Ta2O3(TeO3)2 [P21/c], interstitial Te, defect formation energy minimized over growth conditions / r²SCAN with HSE06 band edges (remark: further charges may be stable) / ΔH_f (E_F = E_VBM + E_g/2) 1.80 eV
diamond cubic Si [Fd-3m], interstitial Ni, in the growth that favours it most / r²SCAN with HSE06 band edges (remark: further charges may be stable) / ΔH_f (E_F = E_VBM + E_g/2) 1.91 eV